F-43m InP(110) on Cmcm InBr(010)
functional: r2SCAN+rVV10 with HSE06 band edges
valence band discontinuity ΔE_v (positive if higher in InP): -0.433 eV
conduction band discontinuity ΔE_c (positive if higher in InP): -0.357 eV